Computed values

At the r2SCAN+rVV10 level, a surface Ga atom (bonded to 3 As, and to N of the adsorbate; 0.2 Å below the adsorbate-free surface's top heavy atom) beside intact adsorbed SiMe3(NHSiMe3) on bare GaAs(110) (coverage 0.74 per nm²) shows a shortest bond length Ga-As of 2.46 Å, a longest bond length Ga-As of 2.49 Å and a bond length Ga-N (to the adsorbate) of 2.24 Å.